r²SCAN+rVV10 predicts that H12 N6 Ni1 O4 (C2/m, #12) (uniaxial [010] strain of +3.6%, laterally clamped) has a largest local spin magnetic moment μ_spin of 1.576 Bohr magnetons, a strain-induced change in total energy of 0.611 meV/atom and a uniaxial tensile stress (negative in compression) of 1.339 GPa.
PBE+D4 gives In4 S1 Se2 Te1 (P3m1, #156) a volume of 30.2 Å3/atom.
DFT-LDA predicts that In1 N2 Y1 (Cm, #8) has a computed minimum direct energy gap of 1.309 eV.
HSE06 hybrid DFT gives Al3 N1 P2 (P3m1, #156) a computed minimum direct energy gap of 0.937 eV.